Computed values

Task: estimate the PBE+D4 result for the cubic copper(II) selenide(110) surface (#216) (film 7.6 angstroms in thickness).
Answer: density of states within about 0.2 eV of the Fermi energy 0.941 states/eV per atom